Computed values

Formula, Symmetry, Theory, Result
CeMoO4Cl, Pc, HSE06, spin moment of Ce 0.95 μB; spin moment of Mo 0.00 μB
CeSn3, Pm-3m, r2SCAN0, spin moment of Ce 1.01 μB
skutterudite CeP12Ru4, -, BEEF-vdW, spin moment of Ce 0.00 μB
Ce3Ga3Ge2O10S3, P-62c, AM05, spin moment of Ce 0.90 μB
B4Ce, P4/mbm, SCAN, spin moment of Ce 0.45 μB
A-type Ce2O3, -, PBE0, spin moment of Ce 0.92 μB
CeP2S7Tl2, P21/c, vdW-DF-cx, spin moment of Ce 0.94 μB
CeVO4, I41/amd, revTPSS, spin moment of Ce 0.75 μB
Ce3Pd3Bi4, I-43d, vdW-DF3-opt2, spin moment of Ce 0.00 μB
CeN, Fm-3m, vdW-DF3-opt2, spin moment of Ce 0.26 μB
CeCoIn5, P4/mmm, LAK, spin moment of Ce 1.08 μB; spin moment of Co 1.75 μB
CePt2, Fd-3m, rev-vdW-DF2, spin moment of Ce 0.69 μB